Zn(N3)2 [I-42d] | HSE06 | calculated least direct gap: 5.18 eV
KNaTiO3 [I4mm] | HSE06 | calculated least direct gap: 4.37 eV
NaPaO$_3$ [R-3, no. 148] | HSE06 | calculated least direct gap: 5.42 eV
Tl$_3$SbS$_3$ [R3m, no. 160], NSP calculation | r2SCAN+rVV10 | calculated least direct gap: 1.59 eV
ZnPt(CN)$_4$ [P-42m, no. 111] | HSE06 | calculated least direct gap: 3.46 eV
ZnCl2 [R-3m] | HSE06 | calculated least direct gap: 5.97 eV
Pt2TeI2 [I-4m2] | HSE06 | calculated least direct gap: 1.99 eV
KAu [Fm-3m, no. 225] | HSE06 | calculated least direct gap: 2.79 eV | density: 4.90 g/cm³